Q: What does HSE12s give for In_Fe (next to 3 Fe and 5 Si) in Fe11Si5 [Pm-3m, cubic] (9.09% In)?
A: The DOS within ~0.4 eV of EF is 0.269 states/eV per atom, the spin polarisation in the vicinity of the Fermi level is -33.39 %, the net μ_spin per cell is 28.85 μ_B and the highest spin magnetic moment among all atomic sites is 3.252 μ_B.

Task: estimate the rev-vdW-DF2 result for MoMnFeAl [F-43m, cubic].
Answer: DOS within ~0.2 eV of EF 0.402 states/eV per atom and average Fermi velocity 2.048 10⁵ m/s

Q: What does r2SCAN+D3(BJ)-ATM give for the (1 1 0) facet of Rh2ZnGe [Fm-3m, cubic] (4.2 Å film)?
A: The calculated bandgap energy is 0.00 eV.

Q: What does r2SCAN+SOC give for neutral H_i in Pt7Ag [Fm-3m, cubic] (32-atom cell)?
A: The DOS within ~0.4 eV of EF is 1.025 states/eV per atom.

Task: estimate the EAM (force field) result for the (1 0 0) facet of β-TiCu4 (4.5 Å film).
Answer: surface energy γ 1.58 J m⁻²

Q: What does SG4 give for the (1 1 0) facet of SrPt2In3 [Cmcm, orthorhombic] (6.7 Å film) (remark: doubtful: it includes the strain energy of another functional's geometry)?
A: The surface energy γ is 0.83 J m⁻².

Q: What does mBEEF give for the (100) surface of Mg4CuZn [I422] (13.1 Å film)?
A: The DOS within ~0.2 eV of EF is 0.400 states/eV per atom.

Q: What does DFT-r2SCAN give for Mg_In in spinel CdIn2O4 [Fd-3m, cubic] (25% Mg)?
A: The unit cell dimension a is 9.092 Å, the mean dopant–neighbour distance over the 6 closest atoms is 2.120 Å and the atomic volume change ΔΩ/Ω0 is -3.551 %.